## Ga2InAs2Sb (P1, No. 1)
LDA results
calculated band gap: 0.00 eV

## PtAg2 (P2/m), (100) surface, 6.9 Å film
HISS results
calculated band gap: 0.00 eV

## (11-20) TlHgRbCl6 surface (P312, No. 149), slab thickness = 13.6 Å
HISS results
calculated band gap: 4.14 eV

## ordered Cs0.5K0.5Mg0.5Cd0.5Sb (Pmm2, No. 25)
HSE06 results
calculated band gap: 0.86 eV